Computed values

In the lab, K3Sb (hexagonal, P63/mmc) at ambient pressure shows a density of 2.35 g/cm³ (calculated from crystal structure). In the lab, K3Sb (α, P63/mmc) at ambient pressure shows a = 6.03, c = 10.69 Å.
Task: estimate the r²SCAN result for K3Sb (space group P63/mmc) (at 1 GPa).
Answer: lattice constant a 5.952 Å, c-axis lattice parameter 10.51 Å, theoretical density 2.462 g/cm^3, average nearest-neighbour interatomic distance 3.464 Å, minimum first-shell distance around Sb 3.436 Å and largest Sb–ligand distance in the first coordination shell 3.854 Å

Task: estimate the GGA-PBE result for In4Co2Dy5 (space group Pbam).
Answer: lattice constant a 7.918 Å, lattice constant b 17.96 Å and c-axis lattice parameter 3.604 Å